Simulation summary

Au4InSb3O8 (R-3m) by SevenNet-0 (machine-learned potential) → energy of formation -0.71 eV/atom
Pd2TeSe6 (P-31m) by hybrid DFT (HSE06) (remark: doubtful: it includes the strain energy of another functional's geometry) → energy of formation -0.13 eV/atom